Relaxed structures from a DFT study of these cases:
- dicarbonyl(cyclopentadienyl)cobalt adsorbed on a full inhibitor layer of aniline (bound by aniline → C6H6N* + ½ H2; 5.4 per nm²) on bare Cu(111)
- the reaction CoCp(CO)2 → Co(CO)2* + C5H5* (CoCp(CO)2 = dicarbonyl(cyclopentadienyl)cobalt) at a full inhibitor layer of aniline (bound by aniline → C6H6N* + ½ H2; 5.4 per nm²) on bare Cu(111)
- the reaction CoCp(CO)2 → Co(C5H5)(CO)* + CO* (CoCp(CO)2 = dicarbonyl(cyclopentadienyl)cobalt) at a full inhibitor layer of aniline (bound by aniline → C6H6N* + ½ H2; 5.4 per nm²) on bare Cu(111)
- the reaction [C6H6N]* + CoCp(CO)2 → C5H5* + [C6H6N]Co(CO)2 (CoCp(CO)2 = dicarbonyl(cyclopentadienyl)cobalt) at a full inhibitor layer of aniline (bound by aniline → C6H6N* + ½ H2; 5.4 per nm²) on bare Cu(111)
- dicarbonyl(cyclopentadienyl)cobalt adsorbed on a full inhibitor layer of aniline (bound by aniline → C6H6N* + ½ H2; 5.4 per nm²), less one molecule per cell, on bare Cu(111)
- the reaction CoCp(CO)2 → Co(C5H5)(CO)* + CO* (CoCp(CO)2 = dicarbonyl(cyclopentadienyl)cobalt) at a full inhibitor layer of aniline (bound by aniline → C6H6N* + ½ H2; 5.4 per nm²), less one molecule per cell, on bare Cu(111)
- the reaction [C6H6N]* + CoCp(CO)2 → C5H5* + [C6H6N]Co(CO)2 (CoCp(CO)2 = dicarbonyl(cyclopentadienyl)cobalt) at a full inhibitor layer of aniline (bound by aniline → C6H6N* + ½ H2; 5.4 per nm²), less one molecule per cell, on bare Cu(111)
- the reaction CoCp(CO)2 → Co(CO)2* + C5H5* (CoCp(CO)2 = dicarbonyl(cyclopentadienyl)cobalt) at a full inhibitor layer of aniline (bound by aniline → C6H6N* + ½ H2; 5.4 per nm²), less one molecule per cell, on bare Cu(111)

They can include metastable forms and reference structures, such as a clean host or a free molecule. Learned potentials proposed many of the starting structures, and made any amorphous part.

A slab (C49CoCu108H47N7O2), relaxed in r2SCAN+rVV10 with the first 54 atoms held:
214
Lattice="13.0813 0 0 -6.5407 11.3288 0 0 0 30" pbc="T T F"
Cu 2.907 0 6
Cu 7.267 0 6
Cu 11.628 0 6
Cu 0.727 1.259 6
Cu 5.087 1.259 6
Cu 9.448 1.259 6
Cu -1.454 2.518 6
Cu 2.907 2.518 6
Cu 7.267 2.518 6
Cu 0.727 3.776 6
Cu 5.087 3.776 6
Cu 9.448 3.776 6
Cu -1.454 5.035 6
Cu 2.907 5.035 6
Cu 7.267 5.035 6
Cu -3.634 6.294 6
Cu 0.727 6.294 6
Cu 5.087 6.294 6
Cu -1.454 7.553 6
Cu 2.907 7.553 6
Cu 7.267 7.553 6
Cu -3.634 8.811 6
Cu 0.727 8.811 6
Cu 5.087 8.811 6
Cu -5.814 10.07 6
Cu -1.453 10.07 6
Cu 2.907 10.07 6
Cu 1.454 0 8.056
Cu 5.814 0 8.056
Cu 10.174 0 8.056
Cu -0.727 1.259 8.056
Cu 3.634 1.259 8.056
Cu 7.994 1.259 8.056
Cu 1.454 2.518 8.056
Cu 5.814 2.518 8.056
Cu 10.174 2.518 8.056
Cu -0.727 3.776 8.056
Cu 3.634 3.776 8.056
Cu 7.994 3.776 8.056
Cu -2.907 5.035 8.056
Cu 1.454 5.035 8.056
Cu 5.814 5.035 8.056
Cu -0.727 6.294 8.056
Cu 3.634 6.294 8.056
Cu 7.994 6.294 8.056
Cu -2.907 7.553 8.056
Cu 1.454 7.553 8.056
Cu 5.814 7.553 8.056
Cu -5.087 8.811 8.056
Cu -0.727 8.811 8.056
Cu 3.634 8.811 8.056
Cu -2.907 10.07 8.056
Cu 1.454 10.07 8.056
Cu 5.814 10.07 8.056
Cu 6.519 1.231 10.048
Cu 8.715 0.031 10.063
Cu 10.899 1.229 10.07
Cu 2.204 1.269 10.128
Cu 0.011 2.468 10.099
Cu 4.354 2.502 10.092
Cu 8.707 2.521 10.06
Cu 10.897 3.749 10.066
Cu 2.196 3.781 10.103
Cu 6.495 3.768 10.089
Cu -0.016 5.041 10.108
Cu 4.322 5.019 10.135
Cu 8.717 5.042 10.096
Cu 2.176 6.306 10.141
Cu 6.538 6.304 10.082
Cu 4.348 7.551 10.083
Cu -2.18 8.779 10.112
Cu 2.146 8.796 10.106
Cu -4.34 10.042 10.109
Cu 4.382 10.039 10.069
Cu -6.516 11.319 10.099
Cu -2.204 11.263 10.136
Cu -2.228 6.262 10.151
Cu 0.02 7.532 10.166
Cu -4.357 7.554 10.193
Cu 6.526 8.753 10.167
Cu -0.036 10.011 10.151
Cu 5.079 1.178 12.048
Cu 7.186 2.474 12.012
Cu 0.736 3.729 12.034
Cu 7.219 5.006 12.039
Cu 2.883 10.175 11.974
Cu 0.708 11.318 12.048
Cu -1.409 2.485 12.078
Cu 9.392 3.804 12.079
Cu -1.51 4.952 12.145
Cu 5.096 6.264 12.066
Cu -1.44 7.454 12.098
Cu 2.999 7.642 12.14
Cu 7.299 9.985 12.066
Cu 5.118 11.313 12.063
Cu 2.873 0.026 12.165
Cu 0.769 1.244 12.238
Cu 9.479 1.303 12.167
Cu 2.975 2.609 12.179
Cu 5.089 3.772 12.223
Cu 2.832 5.143 12.22
Cu -3.539 8.809 12.221
Cu 0.682 6.231 12.263
Cu 9.408 6.259 12.348
Cu 7.265 7.473 12.32
Cu 0.773 8.845 12.298
Cu 5.135 8.776 12.257
Cu -1.411 9.998 12.349
N 1.948 0.712 13.84
C 8.684 2.475 13.811
N 3.991 3.358 13.843
N 3.88 8.522 13.813
N 1.908 5.906 13.912
N -2.59 9.437 13.937
C 5.024 11.16 13.864
O 7.515 2.297 14.045
H -0.534 4.709 14.041
H 2.247 6.865 14.005
N 8.292 6.933 13.971
H 3.27 9.328 13.953
H 8.302 0.009 14.079
H 2.45 1.553 14.119
Co 10.313 2.864 14.058
H 3.552 4.24 14.105
H 7.016 4.555 14.123
H 5.153 0.927 14.193
N 0.758 8.875 14.205
H 7.415 9.565 14.154
H -3.045 10.314 14.181
H -1.507 6.975 14.344
H -4.336 7.788 14.286
H 5.11 6.236 14.549
H -0.08 2.09 14.625
C -1.187 4.05 14.606
H 0.347 8.018 14.556
H 1.38 3.435 14.853
C 1.569 0.081 15.036
C -0.916 2.684 14.954
O 5.004 11.067 14.998
C 4.933 1.477 15.113
C 4.369 2.751 15.051
C 7.383 4.936 15.078
C 7.998 6.186 15.122
C 4.233 8.122 15.11
C -5.514 10.125 15.081
C 1.538 10.998 15.09
H -2.879 5.384 15.183
C 1.678 5.507 15.242
C -2.302 8.804 15.157
C -2.376 4.443 15.274
C -1.742 7.526 15.26
C 0.973 9.727 15.252
C 4.856 6.903 15.374
C 1.367 4.202 15.617
C 11.191 2.282 15.889
H 8.819 1.438 16.002
H 2.087 7.459 16.026
H 3.393 9.87 16.043
H 6.787 3.179 16.135
C 10.289 3.354 16.076
C 8.398 0.464 16.178
C 7.223 4.164 16.217
H 3.757 4.43 16.246
C 3.904 8.938 16.209
C 1.755 0.749 16.255
C 5.261 0.903 16.327
H 2.249 1.711 16.255
C 4.156 3.427 16.264
C 1.791 6.453 16.272
H 6.705 8.578 16.269
C 7.158 9.559 16.275
H -3.07 10.43 16.333
H -0.831 11.252 16.34
H 11.126 1.324 16.374
C 8.392 6.657 16.385
C -2.624 9.448 16.366
H -1.037 5.965 16.546
C -1.501 6.94 16.497
H -4.22 7.626 16.462
C 0.697 9.339 16.587
H 9.416 3.349 16.703
C 5.119 6.528 16.68
H 0.224 8.39 16.761
C 1.065 3.889 16.938
H 5.576 5.574 16.867
H 0.764 2.88 17.186
C 8.183 0.035 17.48
C 1.354 0.179 17.454
C 5.012 1.567 17.524
C 4.459 2.84 17.481
C 7.629 4.641 17.46
C 8.207 5.903 17.532
C 4.194 8.565 17.508
C -5.77 10.246 17.473
C 1.557 6.13 17.594
C -2.397 8.858 17.597
C -1.829 7.593 17.678
C 1.039 10.124 17.668
C 4.808 7.348 17.757
C 1.158 4.843 17.939
H 8.445 0.669 18.319
H 7.488 4.034 18.348
H 1.669 6.901 18.348
H 3.921 9.232 18.317
H 1.516 0.726 18.377
H 4.272 3.398 18.393
H 6.987 9.793 18.402
H 5.266 1.096 18.467
H 8.532 6.31 18.483
H -2.676 9.401 18.494
H -1.636 7.119 18.633
H 0.816 9.763 18.667
H 5.033 7.025 18.766
H 0.936 4.582 18.967

A slab (C49CoCu108H47N7O2), relaxed in r2SCAN+rVV10 with the first 54 atoms held:
214
Lattice="13.0813 0 0 -6.5407 11.3288 0 0 0 30" pbc="T T F"
Cu 2.907 0 6
Cu 7.267 0 6
Cu 11.628 0 6
Cu 0.727 1.259 6
Cu 5.087 1.259 6
Cu 9.448 1.259 6
Cu -1.454 2.518 6
Cu 2.907 2.518 6
Cu 7.267 2.518 6
Cu 0.727 3.776 6
Cu 5.087 3.776 6
Cu 9.448 3.776 6
Cu -1.454 5.035 6
Cu 2.907 5.035 6
Cu 7.267 5.035 6
Cu -3.634 6.294 6
Cu 0.727 6.294 6
Cu 5.087 6.294 6
Cu -1.454 7.553 6
Cu 2.907 7.553 6
Cu 7.267 7.553 6
Cu -3.634 8.811 6
Cu 0.727 8.811 6
Cu 5.087 8.811 6
Cu -5.814 10.07 6
Cu -1.453 10.07 6
Cu 2.907 10.07 6
Cu 1.454 0 8.056
Cu 5.814 0 8.056
Cu 10.174 0 8.056
Cu -0.727 1.259 8.056
Cu 3.634 1.259 8.056
Cu 7.994 1.259 8.056
Cu 1.454 2.518 8.056
Cu 5.814 2.518 8.056
Cu 10.174 2.518 8.056
Cu -0.727 3.776 8.056
Cu 3.634 3.776 8.056
Cu 7.994 3.776 8.056
Cu -2.907 5.035 8.056
Cu 1.454 5.035 8.056
Cu 5.814 5.035 8.056
Cu -0.727 6.294 8.056
Cu 3.634 6.294 8.056
Cu 7.994 6.294 8.056
Cu -2.907 7.553 8.056
Cu 1.454 7.553 8.056
Cu 5.814 7.553 8.056
Cu -5.087 8.811 8.056
Cu -0.727 8.811 8.056
Cu 3.634 8.811 8.056
Cu -2.907 10.07 8.056
Cu 1.454 10.07 8.056
Cu 5.814 10.07 8.056
Cu 8.694 0.031 10.11
Cu 6.538 1.197 10.099
Cu 10.893 1.228 10.067
Cu 2.199 1.276 10.122
Cu 0.015 2.473 10.091
Cu 4.361 2.499 10.091
Cu 8.706 2.516 10.059
Cu 2.198 3.784 10.104
Cu 6.499 3.755 10.093
Cu 10.895 3.751 10.066
Cu -0.02 5.049 10.114
Cu 4.324 5.014 10.139
Cu 8.71 5.04 10.091
Cu 2.178 6.305 10.142
Cu 6.534 6.299 10.083
Cu 4.351 7.548 10.087
Cu -2.182 8.776 10.082
Cu 2.166 8.8 10.091
Cu -4.348 10.045 10.105
Cu 4.376 10.041 10.074
Cu -6.519 11.323 10.098
Cu -2.212 11.281 10.113
Cu -2.232 6.257 10.15
Cu 0.023 7.543 10.159
Cu 8.716 7.55 10.177
Cu 6.517 8.753 10.177
Cu -0.02 10.04 10.156
Cu 7.192 2.453 12.026
Cu 0.738 3.743 12.031
Cu 7.211 5.003 12.039
Cu 2.901 10.16 11.996
Cu 5.071 1.181 12.052
Cu -1.398 2.485 12.055
Cu 9.378 3.81 12.068
Cu 5.092 6.26 12.07
Cu -1.44 7.463 12.085
Cu 3 7.637 12.138
Cu 7.281 9.993 12.07
Cu 5.114 11.317 12.057
Cu 2.857 0.039 12.154
Cu 0.769 1.254 12.236
Cu 9.491 1.305 12.177
Cu 2.975 2.613 12.178
Cu 5.094 3.763 12.226
Cu -1.516 4.946 12.161
Cu 2.825 5.142 12.225
Cu -3.582 8.796 12.186
Cu 0.788 8.784 12.23
Cu -1.492 9.995 12.177
Cu 0.679 6.259 12.283
Cu 9.403 6.263 12.336
Cu 7.252 7.474 12.32
Cu 5.117 8.777 12.294
Cu 0.711 11.272 12.299
N 1.97 0.737 13.84
C 8.721 2.547 13.776
N -2.574 9.461 13.85
C 5.056 11.104 13.848
N 4.005 3.354 13.851
N 1.903 5.937 13.917
N 3.799 8.489 13.851
N 0.692 10.154 13.946
O 7.561 2.334 14.042
Co 10.36 2.92 14.023
H 2.276 6.884 13.992
N 8.309 6.959 13.959
H 3.219 9.312 14.017
H 2.471 1.582 14.111
H 3.555 4.236 14.096
H 7.048 4.58 14.14
H -0.509 4.81 14.061
H -0.206 9.686 14.076
H -3.008 10.348 14.1
H 7.464 9.589 14.163
H 5.21 0.943 14.291
H -1.42 7.026 14.25
H -4.323 7.819 14.266
H -0.005 2.172 14.526
H 5.111 6.209 14.526
C -1.149 4.114 14.595
H 9.019 0.69 14.837
C -0.849 2.739 14.882
H 1.436 3.484 14.924
C 1.599 0.111 15.04
O 5.039 10.997 14.982
C 4.401 2.79 15.076
C 7.441 4.957 15.085
C 8.047 6.212 15.117
C 4.225 8.081 15.129
C -2.262 8.837 15.07
C -5.466 10.149 15.09
C 4.987 1.527 15.187
C -1.672 7.572 15.164
C -2.335 4.454 15.295
H -2.854 5.389 15.253
C 1.667 5.574 15.255
C 1.153 10.386 15.259
C 4.876 6.872 15.36
C 8.544 0.108 15.608
C 1.395 4.271 15.666
C 11.277 2.279 15.81
C 10.354 3.321 16.05
H 1.957 7.574 15.969
H 0.082 8.723 16.068
H 3.419 9.812 16.105
H 6.886 3.194 16.154
C 7.318 4.182 16.227
H 3.768 4.505 16.2
C 3.942 8.885 16.247
H -3.005 10.478 16.243
C 1.781 0.785 16.258
H 11.257 1.302 16.254
H 2.26 1.755 16.256
C 4.185 3.512 16.26
C 1.741 6.556 16.253
H 6.765 8.596 16.28
C -2.555 9.498 16.276
C 0.692 9.575 16.306
C 7.213 9.579 16.285
C 5.329 1.019 16.43
H -0.911 6.039 16.449
C 8.466 6.688 16.371
C -1.386 7.007 16.401
H -4.149 7.659 16.436
H 5.794 0.05 16.495
H 9.481 3.272 16.673
C 5.195 6.496 16.655
H 5.673 5.549 16.818
C 8.794 0.409 16.942
C 1.113 3.982 16.996
H 9.413 1.257 17.19
H 0.85 2.97 17.273
C 1.397 0.208 17.459
C 4.5 2.989 17.502
C 7.748 4.663 17.46
C 8.314 5.93 17.52
C 4.285 8.513 17.532
C -2.277 8.928 17.505
C -5.714 10.269 17.482
C 5.077 1.731 17.598
C 1.553 6.256 17.587
C -1.689 7.671 17.581
C 0.975 9.852 17.632
C 4.916 7.299 17.75
C 1.203 4.964 17.97
C 1.732 10.965 17.969
H 7.635 4.053 18.35
H 1.653 7.046 18.322
H 1.556 0.757 18.381
H 4.308 3.587 18.387
H 0.574 9.201 18.4
H 4.039 9.178 18.353
H -2.523 9.482 18.404
H 7.054 9.812 18.413
H 8.658 6.338 18.464
H -1.459 7.212 18.535
H 5.344 1.305 18.558
H 5.188 6.971 18.747
H 1.012 4.724 19.009
H 1.932 11.216 19.004

A slab (C49CoCu108H47N7O2), relaxed in r2SCAN+rVV10 with the first 54 atoms held:
214
Lattice="13.0813 0 0 -6.5407 11.3288 0 0 0 30" pbc="T T F"
Cu 2.907 0 6
Cu 7.267 0 6
Cu 11.628 0 6
Cu 0.727 1.259 6
Cu 5.087 1.259 6
Cu 9.448 1.259 6
Cu -1.454 2.518 6
Cu 2.907 2.518 6
Cu 7.267 2.518 6
Cu 0.727 3.776 6
Cu 5.087 3.776 6
Cu 9.448 3.776 6
Cu -1.454 5.035 6
Cu 2.907 5.035 6
Cu 7.267 5.035 6
Cu -3.634 6.294 6
Cu 0.727 6.294 6
Cu 5.087 6.294 6
Cu -1.454 7.553 6
Cu 2.907 7.553 6
Cu 7.267 7.553 6
Cu -3.634 8.811 6
Cu 0.727 8.811 6
Cu 5.087 8.811 6
Cu -5.814 10.07 6
Cu -1.453 10.07 6
Cu 2.907 10.07 6
Cu 1.454 0 8.056
Cu 5.814 0 8.056
Cu 10.174 0 8.056
Cu -0.727 1.259 8.056
Cu 3.634 1.259 8.056
Cu 7.994 1.259 8.056
Cu 1.454 2.518 8.056
Cu 5.814 2.518 8.056
Cu 10.174 2.518 8.056
Cu -0.727 3.776 8.056
Cu 3.634 3.776 8.056
Cu 7.994 3.776 8.056
Cu -2.907 5.035 8.056
Cu 1.454 5.035 8.056
Cu 5.814 5.035 8.056
Cu -0.727 6.294 8.056
Cu 3.634 6.294 8.056
Cu 7.994 6.294 8.056
Cu -2.907 7.553 8.056
Cu 1.454 7.553 8.056
Cu 5.814 7.553 8.056
Cu -5.087 8.811 8.056
Cu -0.727 8.811 8.056
Cu 3.634 8.811 8.056
Cu -2.907 10.07 8.056
Cu 1.454 10.07 8.056
Cu 5.814 10.07 8.056
Cu 10.9 1.218 10.048
Cu 8.698 2.504 10.047
Cu 10.902 3.745 10.047
Cu 8.718 0.008 10.114
Cu 6.541 1.214 10.103
Cu 2.196 1.271 10.145
Cu 0.052 2.473 10.062
Cu 4.355 2.504 10.09
Cu 2.188 3.788 10.121
Cu 6.493 3.759 10.107
Cu -0.012 5.03 10.125
Cu 4.324 5.019 10.137
Cu 8.697 5.051 10.07
Cu -2.239 6.244 10.14
Cu 2.177 6.323 10.141
Cu 6.538 6.308 10.09
Cu -0.014 7.492 10.075
Cu 4.357 7.546 10.09
Cu -2.179 8.778 10.089
Cu 2.201 8.817 10.082
Cu -4.348 10.051 10.115
Cu -0.022 10.058 10.115
Cu -6.521 11.319 10.109
Cu -2.214 11.283 10.13
Cu -4.359 7.56 10.185
Cu 6.526 8.764 10.169
Cu 4.346 10.039 10.155
Cu -1.336 2.444 11.988
Cu 9.38 3.825 12.001
Cu 0.731 8.674 11.982
Cu 5.078 1.198 12.056
Cu 9.555 1.352 12.119
Cu 7.209 2.492 12.064
Cu 0.705 3.723 12.092
Cu 7.218 5.007 12.053
Cu 5.105 6.271 12.076
Cu -1.43 7.439 12.062
Cu 7.277 10.011 12.081
Cu 5.099 11.313 12.111
Cu 7.246 0.009 12.218
Cu 2.849 0.059 12.191
Cu 2.966 2.596 12.174
Cu 5.086 3.777 12.248
Cu -1.501 4.918 12.191
Cu 2.833 5.145 12.195
Cu 3.02 7.658 12.166
Cu -3.547 8.826 12.192
Cu -1.406 9.999 12.211
Cu 2.838 10.189 12.177
Cu 0.719 1.221 12.308
Cu 0.68 6.233 12.28
Cu 9.438 6.262 12.331
Cu 7.286 7.472 12.323
Cu 5.155 8.807 12.278
C 8.953 2.548 13.795
N 3.951 3.325 13.832
N -2.507 9.512 13.812
H 0.856 9.478 13.818
N 1.489 10.287 13.764
N 1.887 0.748 13.872
Co 10.563 3.085 13.86
N 1.863 5.923 13.867
N 8.383 6.96 13.94
N 4.016 8.403 13.855
H -1.487 6.975 14.038
H 5.446 1.065 14.119
O 7.835 2.241 14.106
H 3.442 4.161 14.118
H 7.209 4.536 14.14
H 2.332 6.797 14.101
H 3.534 9.274 14.065
H 7.153 9.678 14.082
H -2.933 10.382 14.126
H 2.35 1.604 14.171
H -4.296 7.843 14.25
H 0.671 3.527 14.266
H 5.089 5.962 14.454
H 9.826 0.71 14.779
C 1.536 0.059 15.045
C 4.379 2.716 15.025
C -1.573 7.542 14.972
C -2.105 8.835 14.977
C -5.63 10.14 15.03
C 5.135 1.546 15.052
C 7.64 4.907 15.073
C 1.515 5.337 15.092
C 8.223 6.173 15.095
C 4.399 7.899 15.115
C 1.785 10.539 15.121
C 0.911 4.08 15.176
C 4.909 6.618 15.309
C 9.237 0.189 15.523
C 10.723 3.588 15.509
H 0.513 8.948 15.827
H -0.862 5.887 16.114
H 6.767 8.459 16.149
H 3.918 9.736 16.111
C 1.182 9.753 16.114
H 6.177 0.115 16.238
H 7.1 3.145 16.16
C 7.547 4.128 16.217
C -1.225 6.902 16.15
C 4.225 8.713 16.246
C 7.207 9.443 16.201
C -2.282 9.455 16.222
C 1.869 0.601 16.296
C 5.565 1.002 16.251
H 2.369 1.558 16.34
C 4.03 3.292 16.256
H 3.433 4.193 16.267
C 1.793 6.015 16.292
C 8.673 6.65 16.336
H 2.249 6.998 16.259
H -2.724 10.441 16.259
H 0.113 2.554 16.433
C 0.595 3.522 16.405
H -3.961 7.632 16.394
O 10.735 3.839 16.63
C 5.177 6.168 16.594
H 5.57 5.177 16.729
C 9.43 0.471 16.866
H 10.122 1.252 17.159
C 8 4.613 17.436
C -1.373 7.544 17.375
C -1.911 8.825 17.4
C -5.542 9.993 17.435
C 5.226 1.59 17.465
C 4.449 2.74 17.456
C 1.489 5.444 17.518
C 8.551 5.889 17.486
C 4.478 8.253 17.525
C 1.415 10.008 17.458
C -4.951 11.248 17.472
C 0.882 4.193 17.588
C 4.952 6.963 17.71
C 2.242 11.056 17.848
H 0.935 9.38 18.2
H 7.928 3.999 18.326
H -1.098 7.033 18.29
H -2.061 9.343 18.34
H 7.341 9.437 18.343
H 1.859 0.374 18.42
H 5.577 1.155 18.394
H -0.582 1.454 18.364
H 4.164 3.225 18.384
H 1.722 5.993 18.423
H 8.918 6.294 18.423
H 4.33 8.927 18.362
H 0.628 3.749 18.543
H 5.168 6.578 18.699
H 2.421 11.275 18.894
C 11.825 1.323 19.199
H 10.65 3.244 19.18
C 10.827 2.281 19.637
C 11.751 0.205 20.021
H 5.822 10.647 19.956
C 10.162 1.736 20.714
C 10.731 0.444 20.967
H 9.364 2.192 21.281
H 3.888 11.099 21.757

A slab (C49CoCu108H47N7O2), relaxed in r2SCAN+rVV10 with the first 54 atoms held:
214
Lattice="13.0813 0 0 -6.5407 11.3288 0 0 0 30" pbc="T T F"
Cu 2.907 0 6
Cu 7.267 0 6
Cu 11.628 0 6
Cu 0.727 1.259 6
Cu 5.087 1.259 6
Cu 9.448 1.259 6
Cu -1.454 2.518 6
Cu 2.907 2.518 6
Cu 7.267 2.518 6
Cu 0.727 3.776 6
Cu 5.087 3.776 6
Cu 9.448 3.776 6
Cu -1.454 5.035 6
Cu 2.907 5.035 6
Cu 7.267 5.035 6
Cu -3.634 6.294 6
Cu 0.727 6.294 6
Cu 5.087 6.294 6
Cu -1.454 7.553 6
Cu 2.907 7.553 6
Cu 7.267 7.553 6
Cu -3.634 8.811 6
Cu 0.727 8.811 6
Cu 5.087 8.811 6
Cu -5.814 10.07 6
Cu -1.453 10.07 6
Cu 2.907 10.07 6
Cu 1.454 0 8.056
Cu 5.814 0 8.056
Cu 10.174 0 8.056
Cu -0.727 1.259 8.056
Cu 3.634 1.259 8.056
Cu 7.994 1.259 8.056
Cu 1.454 2.518 8.056
Cu 5.814 2.518 8.056
Cu 10.174 2.518 8.056
Cu -0.727 3.776 8.056
Cu 3.634 3.776 8.056
Cu 7.994 3.776 8.056
Cu -2.907 5.035 8.056
Cu 1.454 5.035 8.056
Cu 5.814 5.035 8.056
Cu -0.727 6.294 8.056
Cu 3.634 6.294 8.056
Cu 7.994 6.294 8.056
Cu -2.907 7.553 8.056
Cu 1.454 7.553 8.056
Cu 5.814 7.553 8.056
Cu -5.087 8.811 8.056
Cu -0.727 8.811 8.056
Cu 3.634 8.811 8.056
Cu -2.907 10.07 8.056
Cu 1.454 10.07 8.056
Cu 5.814 10.07 8.056
Cu 8.73 0.011 10.073
Cu 6.527 1.245 10.061
Cu 10.899 1.237 10.054
Cu 2.199 1.267 10.142
Cu 0.036 2.471 10.087
Cu 4.349 2.512 10.089
Cu 8.705 2.515 10.062
Cu 2.181 3.781 10.116
Cu 6.492 3.769 10.104
Cu 10.896 3.755 10.079
Cu -0.021 5.021 10.14
Cu 4.319 5.02 10.141
Cu 8.718 5.029 10.106
Cu 2.173 6.313 10.14
Cu 6.541 6.304 10.095
Cu -0.004 7.493 10.106
Cu 4.351 7.54 10.09
Cu -2.169 8.774 10.079
Cu 2.189 8.816 10.105
Cu -4.339 10.044 10.11
Cu -0.03 10.048 10.097
Cu 4.351 10.03 10.13
Cu -6.517 11.316 10.094
Cu -2.216 11.289 10.121
Cu -2.217 6.24 10.17
Cu 8.722 7.544 10.151
Cu 6.525 8.754 10.164
Cu 5.083 1.212 12.048
Cu -1.365 2.465 12.032
Cu 0.712 8.756 12.045
Cu 5.112 11.313 12.045
Cu 7.233 0.003 12.055
Cu 9.503 1.328 12.1
Cu 7.202 2.487 12.054
Cu 0.72 3.715 12.097
Cu 9.386 3.785 12.104
Cu 7.217 5.01 12.059
Cu 5.1 6.269 12.082
Cu -1.435 7.463 12.105
Cu -3.531 8.805 12.136
Cu 7.281 10.001 12.068
Cu 2.821 10.193 12.13
Cu 2.868 0.029 12.195
Cu 2.972 2.58 12.177
Cu 2.828 5.12 12.193
Cu 2.98 7.639 12.167
Cu -1.425 10.051 12.212
Cu 0.743 1.218 12.268
Cu 5.082 3.779 12.251
Cu -1.492 4.909 12.269
Cu 0.675 6.252 12.29
Cu 9.439 6.264 12.278
Cu 7.302 7.482 12.33
Cu 5.151 8.776 12.264
N 3.961 3.304 13.847
N 3.984 8.349 13.84
N 1.866 0.704 13.865
C 8.834 2.768 13.903
N 1.84 5.791 13.88
N 8.48 7.014 13.91
N -2.355 9.552 13.871
H 3.454 9.21 13.975
N 2.329 10.753 13.972
H 4.966 11.281 13.979
O 7.717 2.43 14.137
Co 10.559 2.995 14.088
H 3.456 4.145 14.122
H 2.296 6.68 14.083
H 7.122 9.636 14.102
H -3.154 10.128 14.133
H 5.318 0.966 14.153
H 2.373 1.536 14.16
H 7.034 4.757 14.235
H -4.095 7.855 14.186
H 0.229 8.794 14.193
H 1.426 10.487 14.361
C 10.872 0.65 14.544
H 0.807 3.33 14.488
C -1.862 4.593 14.462
H 5.154 6.021 14.616
C 9.527 0.229 14.831
C 1.514 0.025 15.044
C 4.391 2.706 15.044
O -1.655 5.581 15.032
C -5.683 10.119 15.046
C 5.08 1.493 15.082
C 7.584 5.075 15.124
C 1.509 5.26 15.141
C 8.317 6.258 15.083
C 4.297 7.923 15.14
C -0.319 8.955 15.125
C -1.68 9.278 15.069
H -0.505 1.774 15.21
C 11.506 1.653 15.29
C 0.987 3.98 15.345
C 4.89 6.695 15.43
C 8.952 0.695 16.029
H 3.54 9.734 16.04
H 2.226 7.006 16.14
C 10.705 2.384 16.202
H 6.64 8.484 16.194
C 3.97 8.761 16.226
C 7.101 9.46 16.231
H 6.019 0.006 16.283
C 1.857 0.577 16.289
C 5.491 0.947 16.285
H 2.403 1.511 16.321
C 4.102 3.33 16.27
H 6.961 3.381 16.268
H 3.554 4.261 16.273
C 7.52 4.308 16.279
C 1.761 6.044 16.275
C 8.943 6.67 16.268
H -3.534 7.565 16.256
C 0.345 8.877 16.341
C -2.352 9.43 16.293
H -3.399 9.695 16.282
H 8.02 0.268 16.372
H 1.415 8.722 16.352
C 0.701 3.542 16.634
C 9.515 1.761 16.685
C 5.133 6.33 16.748
H 0.316 2.546 16.794
H 11.139 3.183 16.787
H 5.599 5.38 16.952
C 8.146 4.729 17.444
C 8.854 5.926 17.429
C 5.215 1.579 17.493
H 9.016 2.185 17.544
C 4.511 2.777 17.473
C 4.203 8.384 17.537
C -0.335 9.034 17.544
C -1.701 9.288 17.506
C -5.67 10.039 17.458
C -5.023 11.27 17.474
C 1.469 5.608 17.553
C 0.925 4.345 17.743
C 4.791 7.156 17.809
H 11.34 0.013 18.238
H 8.082 4.133 18.348
H 9.365 6.275 18.32
H 3.942 9.063 18.341
H 1.787 0.408 18.416
H 5.544 1.136 18.426
H 4.273 3.295 18.396
H 1.681 6.257 18.395
H -2.264 9.42 18.423
H 7.163 9.525 18.378
H 0.195 8.967 18.486
H 0.696 3.981 18.737
H 4.989 6.845 18.828
C 10.689 0.597 18.877
H 2.305 10.652 19.025
C 9.373 0.223 19.311
H -1.14 2.38 19.338
C 11.011 1.845 19.463
C 8.901 1.228 20.128
C 9.922 2.244 20.226
H 7.942 1.256 20.626
H 9.848 3.151 20.81
